Simulation summary

Calculations on one bromine atom incorporated substitutionally on the titanium sublattice 4.5 Å beneath the C49-TiSi2(021) surface terminated by silicon (axes a < c < b, Br relaxes off the site) with BEEF-vdW on rescaled rev-vdW-DF2 geometries (remark: the same calculation in rev-vdW-DF2 missed its lab check on pure metals; the real surface would probably be partly covered by its own adatoms; metastable, as a structure with a displaced host atom lies over 1 eV lower) yield a substitution energy (Br taken from gaseous HBr minus ½ H2, Ti returned to solid Ti) of 6.97 eV.

Calculations on CF3COOH adsorbed on bare Ru(0001) surface (simulation cell cross-section 1.01 nm²) with RPBE//r²SCAN+rVV10 (remark: not checked against measurements) yield a molecular adsorption energy (negative if bound) of 0.18 eV.

Calculations on the unimolecular decomposition of PFBr(g) to PBr(g) and F(g) with PBE0-D3(BJ)//ωB97X-D3(BJ) (remark: not checked against measurements) yield a bond dissociation energy at 0 K of 4.70 eV.

With HSE06 (relaxed in HSE06), we obtain for oxygen interstitial (O_i) in amorphous Ga-Zn oxide with Ga:Zn = 1:1 (at a site where it rests at charge 0 as a peroxide ion, with O bonded to Zn at 1.99 Å, Ga at 2.01 Å, and O bonded to Ga at 1.89 Å) (remark: a learned potential made the glass; not checked against measurements, and a related check on crystals missed; one site in one model; includes a lasting rearrangement of the glass) an effective correlation energy U of -0.51 eV.

With B2GP-PLYP-D3(BJ)//ωB97X-D3(BJ), we obtain for the gas-phase dissociation RhCp(N2) → RhCp + N2 (remark: not checked against measurements; a ground state's spin is unsure) a bond dissociation energy at 0 K of 0.92 eV.

Calculations on the reaction AlH3(N(CH3)3)* → AlH2(N(CH3)3)* + H* on Al-terminated RuAl(100) precovered with 2.5 acac per nm² (1.61 nm² cell, acac: acetylacetonate) with harmonic transition-state theory on RPBE//rev-vdW-DF2 (remark: may be too fast, as any rise to the separated fragments isn't counted; the reactant is unbound in this method, so this means little) yield a log10 of the forward rate constant in s⁻¹ (200 °C) of 4.7, a log10 of the forward rate constant in s⁻¹ (300 °C) of 6.2 and a log10 of the forward rate constant in s⁻¹ (400 °C) of 7.3.

Calculations on CH3NC(CH2)NCH3 adsorbed on RhSi(011) (MnP type, b < a < c setting) with Si termination with r²SCAN+rVV10//rev-vdW-DF2 (remark: the same calculation in rev-vdW-DF2 missed its lab check) yield a formation energy (against CH4(g), NH3(g) and H2(g)) of 4.07 eV.

With DFT-PBEsol, we obtain for a pair made of a Ti-for-Hf substitution and a vacant Hf site in m-hafnium(IV) oxide (lowest-energy structure on the migration pathway) (remark: a rival form or path lies close; not checked against measurements) a lowest principal value of the elastic dipole (positive if it expands the crystal) (charge -4, Fermi level at the valence band top) of -1.5 eV, a middle principal value of the elastic dipole (positive if it expands the crystal) (charge -4, Fermi level at the valence band top) of 6.7 eV and a highest principal value of the elastic dipole (positive if it expands the crystal) (charge -4, Fermi level at the valence band top) of 20.2 eV.

Calculations on Al on Hf's site next to interstitial H in HfZrO4 [Pc] (an ordered alloy, in its lowest form at each charge) with DFT (r2SCAN) (remark: not checked against measurements) yield a transition level above valence band (0/-2) of 3.57 eV, a pressure coefficient of the transition level's height above the valence band (0/-2) of 8 meV/GPa and a pressure coefficient of the transition level's depth below the conduction band (0/-2) of 5 meV/GPa.

Calculations on the reaction Si-CH3 + NH3 → Si-NH2 + CH4 of one molecule with one Si-CH3 bond in organosilicate glass (SiCOH) with one methyl group to each Si (modelled as Si22C22O33H66) (at one 1.84 Å bond picked as typical, with the attacked Si bonded to 3 O and 1 C, and the leaving C to 3 H and 1 Si at angles of 109°, 111° and 113° to the bond, with the molecule beside it, before it reacts) with r²SCAN+rVV10 (remark: the glass is a bond-switching model; other bonds change too) yield a distance from the attacked Si to the leaving C of 1.85 Å, a distance from the attacked Si to the molecule's N of 3.78 Å, a distance from the molecule's N to the transferred H of 1.02 Å and a distance from the leaving C to the transferred H of 4.02 Å.

With r²SCAN-D4//ωB97X-D3(BJ), we obtain for dissociative ionization of gaseous YO by electron impact to form Y⁺ + O + 2 e⁻ (remark: not checked against measurements; a ground state's spin is unsure) a thermochemical threshold energy at 0 K of 13.53 eV.

With LAK on r²SCAN geometries, we obtain for bulk GaAs (F-43m) in which 1.56% of the gallium sites are occupied by zinc (impurity density 3.4×10²⁰ cm⁻³) (non-SOC calculation, ordered array of neutral impurities, host at its undoped r2SCAN lattice constants) (remark: the same calculation in HSE06 missed its lab check) a computed change in the band gap (undoped host with as many holes in jellium) of 0.000 eV, a rise of the absorption edge (undoped host with as many holes in jellium) of 0.281 eV, an optical effective mass (undoped host with as many holes in jellium) of 0.411 m_e and a unscreened plasma energy (undoped host with as many holes in jellium) of 1.07 eV.